{"compound": "AgCrRh2", "space_group": "P4/mmm", "system": "on the lattice of MgCrRh2", "method": "PET-OMat-S (machine-learned potential)", "Hill shear modulus [GPa]": 40.87, "Young's modulus (Voigt–Reuss–Hill average) [GPa]": 114.4, "single-crystal elastic constant C11 [GPa]": 205.9, "single-crystal elastic constant C12 [GPa]": 199.6, "single-crystal elastic constant C13 [GPa]": 175.8, "single-crystal elastic constant C33 [GPa]": 202.2}
{"compound": "Ni₂ZrSnO₆", "space_group": "R3", "system": "FM", "method": "r2SCAN meta-GGA", "remark": "doubtful", "direction-averaged hole mass mh (harmonic mean) [mₑ]": 1.889}
{"compound": "Ag₃In₂Sn₂", "space_group": "I4mm", "system": "+2% equibiaxial strain in (001)", "method": "PET-OMat-S (machine-learned potential)", "strain energy [meV per atom]": 1.990, "avg. in-plane stress (+ = tension) [GPa]": 0.616}
{"compound": "HgMgSeTe", "space_group": "Pmn2₁", "method": "LC-ωPBE", "calculated lowest direct band-gap energy E_dir [eV]": 5.729}
{"compound": "KBaHgBi", "space_group": "F-43m", "method": "TM", "calculated lowest direct band-gap energy E_dir [eV]": 1.018}
{"compound": "Nb3B4", "space_group": "Immm", "system": "+1.6% biaxial strain in the (010) plane", "method": "vdW-DF", "average DOS within approximately ±0.2 eV of the Fermi level [states/eV per atom]": 0.301}
{"compound": "Ta₂MnIn", "space_group": "P4/mmm", "method": "DFT-LDA", "average DOS within approximately ±0.2 eV of the Fermi level [states/eV per atom]": 0.705}
{"compound": "Hf2FeIr3", "space_group": "Cmmm", "method": "r2SCAN meta-GGA", "E_form [eV per atom]": -0.78}
{"compound": "LiMnI4", "space_group": "P2/m", "method": "r2SCAN meta-GGA", "net magnetic moment μ [μ_B/atom]": 0.67}
{"compound": "FePSe", "space_group": "P2₁/c", "system": "+1.5% [001] uniaxial strain, lateral dimensions fixed", "method": "GGA-PBEsol", "remark": "doubtful: the gap is so narrow that the bands may be inverted", "conduction-band effective mass [mₑ]": 1.94}
{"compound": "HfWSi₂C₄", "space_group": "P3m1", "system": "P3m1 ordering, 20% unlike pairs", "method": "r2SCAN meta-GGA", "a [angstrom]": 3.208, "unit cell dimension c [angstrom]": 11.02, "crystal density [g/cc]": 7.883, "average nearest-neighbor distance [angstrom]": 1.954}
{"compound": "BaCuPS₄", "space_group": "I-4", "system": "+4.5% equibiaxial strain in (001)", "method": "DFT-LDA", "calculated lowest direct band-gap energy E_dir [eV]": 2.127}
{"compound": "Mg₂ScN", "space_group": "R-3m", "system": "same cell size and shape as Mg₂InN", "method": "HSE06 hybrid DFT", "single-crystal elastic constant C44 [GPa]": 24.05, "Hill-averaged Poisson ratio": 0.299, "vL (polycrystal) [km s⁻¹]": 6.747, "vt (polycrystal) [km s⁻¹]": 3.615, "Debye temperature (elastic) [K]": 466.5}
{"compound": "Ag₂SnSSe₂", "space_group": "Cmc2₁", "method": "PET-OMAD-S (machine-learned potential)", "volume per atom [Å³ per atom]": 25.7}
{"compound": "HfCoSi", "space_group": "Pnma", "system": "-2% equibiaxial strain in (010)", "method": "GGA-PBEsol", "average DOS within approximately ±0.4 eV of the Fermi level [states/eV per atom]": 0.697, "strain energy [meV per atom]": 12.00, "avg. in-plane stress (+ = tension) [GPa]": -6.910}
{"compound": "SrCaSb₄O₈", "space_group": "Cm", "method": "MACE-MPA-0+D3(BJ) (machine-learned potential)", "remark": "without LO-TO splitting", "highest optical phonon frequency at Γ [1/cm]": 720}
{"compound": "Ga₃O", "space_group": "P6₃22", "method": "MS0", "average DOS within approximately ±0.2 eV of the Fermi level [states/eV per atom]": 0.203}
{"compound": "SnPt₂SSe₅", "space_group": "P3m1", "system": "-3.6% biaxial strain in (0001), no Poisson relaxation", "method": "r2SCAN+D3(BJ)", "strain energy [meV per atom]": 40.10, "avg. in-plane stress (+ = tension) [GPa]": -8.529}
{"compound": "Ta₃Cr₅", "space_group": "Cmmm", "system": "under uniaxial strain of -1.5% in the [010] direction", "method": "GGA-PBEsol", "average DOS within approximately ±0.2 eV of the Fermi level [states/eV per atom]": 0.681, "strain energy [meV per atom]": 1.887, "uniaxial stress (tension positive) [GPa]": -2.991}
{"compound": "Ta₂Mn₃Al", "space_group": "P4/mmm", "system": "-3.6% biaxial strain in (110), no Poisson relaxation", "method": "DFT-LDA", "net magnetic moment μ [μ_B/atom]": 0.22}
{"compound": "Hf₃RuRh₂", "space_group": "P4/mmm", "system": "P = 16 GPa", "method": "GGA-PBEsol", "average DOS within approximately ±0.2 eV of the Fermi level [states/eV per atom]": 0.709}
{"compound": "LaNiO₆Cl", "space_group": "P312", "method": "GGA-PBEsol", "remark": "not the ground state; doubtful", "conduction-band effective mass [mₑ]": 1.92}
{"compound": "Ni12AlSi3", "space_group": "P4/mmm", "system": "+3% uniaxial strain along [001]", "method": "HSE06 hybrid DFT", "volume per atom [Å³ per atom]": 10.6}
{"compound": "Zr2WAl", "space_group": "P4/mmm", "system": "on the lattice of Ti2WAl", "method": "optPBE-vdW", "Debye temperature (elastic) [K]": 372.9}